When the reaction Al-N + H2 → Al-H + H-N of one molecule with one Al-N bond in a-Al<sub>3</sub>O<sub>3</sub>N (at one 1.97 Å bond picked as typical, with the attacked Al bonded to 3 O and 2 N, and the leaving N to 4 Al at angles of 88°, 98° and 124° to the bond, with the molecule beside it, before it reacts) is calculated with r2SCAN+rVV10 (remark: a learned potential made the glass; other bonds change too), the distance between the attacked Al and the leaving N is 1.97 Å, the Al(attacked)–H(attacking, from the molecule) distance is 2.63 Å, the distance between the molecule's attacking and transferred hydrogen atoms is 0.75 Å and the d(N_leaving–H_transferred) is 2.58 Å.